Calculated properties

hydrogenated amorphous silicon nitride (SiN:H) with 20% H (modelled as Si44N62H26), one Kr atom, at one cell's lowest site, centred 3.13 Å from the nearest atom of the undisturbed glass, closest contact Kr to H 3.13 Å, at rest / r2SCAN+rVV10 (remark: the glass is a bond-switching model) / Bader atomic charge Q(Kr): 0.00 e / largest shift in position of a host atom: 0.01 Å / strain energy stored in the glass: 0.00 eV
amorphous-phase SiO2, one Kr atom, at one cell's bottleneck, in a ring of 7 Si and 7 O atoms, centred 2.19 Å from the nearest atom of the undisturbed glass, closest contact Kr to O 2.63 Å, at the transition state / r2SCAN+rVV10 (remark: a learned potential made the glass) / Bader atomic charge Q(Kr): 0.01 e / largest shift in position of a host atom: 0.47 Å / strain energy stored in the glass: 0.71 eV
H-free amorphous silicon oxycarbide with 9 at.% C (Si42C10O64 model), one Kr atom, at one cell's lowest site, centred 3.48 Å from the nearest atom of the undisturbed glass, closest contact Kr to O 3.49 Å, at rest / r2SCAN+rVV10 (remark: the glass is a bond-switching model) / Bader atomic charge Q(Kr): 0.01 e / largest shift in position of a host atom: 0.01 Å / strain energy stored in the glass: 0.00 eV
fluorosilicate glass (SiOF) with 7 atomic percent fluorine (model composition Si36F8O68), one Kr atom, at one cell's bottleneck, in a ring of 7 Si and 7 O atoms, centred 2.02 Å from the nearest atom of the undisturbed glass, closest contact Kr to O 2.79 Å, at the transition state / r2SCAN+rVV10 (remark: the glass is a bond-switching model) / Bader atomic charge Q(Kr): 0.02 e / largest shift in position of a host atom: 0.79 Å / strain energy stored in the glass: 0.61 eV